With HSE06 + spin-orbit coupling, we obtain for the interface of HgZnTe (Hg content 68.75%) with Hg$_{0.375}$Cd$_{0.625}$Se$_{0.625}$Te$_{0.375}$, coherently strained to (110)-oriented CdTe an electron barrier from the first layer into the second of -0.240 eV, a hole barrier from the first layer into the second of 0.374 eV, a calculated first layer's gap of 0.124 eV and a calculated second layer's gap of 0.258 eV.
Calculations on the interface of LaScO$_3$ with SrSnO$_3$, coherently strained to (001)-oriented PbHfO$_3$ with a dielectric-dependent hybrid + spin-orbit coupling (remark: this method failed a lab check: barrier for electrons) yield an electron barrier from the first layer into the second of -2.63 eV.
With a dielectric-dependent hybrid + spin-orbit coupling, we obtain for the interface of β-Al$_{0.25}$In$_{0.25}$Ga$_{1.5}$O$_3$ with β-Al$_{1.25}$In$_{0.25}$Ga$_{0.5}$O$_3$, coherently strained to (001)-oriented β-Al$_{0.25}$In$_{0.25}$Ga$_{1.5}$O$_3$ an electron barrier from the first layer into the second of 0.620 eV, a calculated first layer's gap of 4.93 eV and a calculated second layer's gap of 5.82 eV.
With HSE06 + spin-orbit coupling, we obtain for the interface of GaAsSb (Sb content 50%) with Al$_{0.9375}$Ga$_{0.0625}$As$_{0.4375}$Sb$_{0.5625}$, coherently strained to (001)-oriented InP an electron barrier from the first layer into the second of 0.392 eV, a hole barrier from the first layer into the second of 0.349 eV, a calculated first layer's gap of 0.741 eV and a calculated second layer's gap of 1.48 eV.
Calculations on the interface of InGaAs (In content 31.25%) with GaAs, coherently strained to (001)-oriented In$_{0.25}$Al$_{0.75}$As with HSE06 + spin-orbit coupling yield an electron barrier from the first layer into the second of 0.246 eV, a hole barrier from the first layer into the second of -0.0496 eV, a calculated first layer's gap of 0.801 eV and a calculated second layer's gap of 0.997 eV.
Calculations on In0.375Ga0.625As0.8125Sb0.1875/Al0.5625Ga0.4375As0.4375Sb0.5625 on InP(001) with HSE06 + spin-orbit coupling yield an electron barrier from the first layer into the second of 0.953 eV, a hole barrier from the first layer into the second of -0.00876 eV, a calculated first layer's gap of 0.505 eV and a calculated second layer's gap of 1.45 eV.
Calculations on the interface of InGaAs (In content 87.5%) with Al$_{0.5625}$Ga$_{0.4375}$As$_{0.3125}$Sb$_{0.6875}$, coherently strained to (001)-oriented In$_{0.375}$Al$_{0.625}$As with HSE06 + spin-orbit coupling yield an electron barrier from the first layer into the second of 1.05 eV, a hole barrier from the first layer into the second of -0.272 eV, a calculated first layer's gap of 0.376 eV and a calculated second layer's gap of 1.16 eV.
With HSE06 + spin-orbit coupling, we obtain for GaN/Al0.5Ga0.5N on ZnO(10−10) an electron barrier from the first layer into the second of 0.476 eV, a calculated first layer's gap of 3.05 eV and a calculated second layer's gap of 3.78 eV.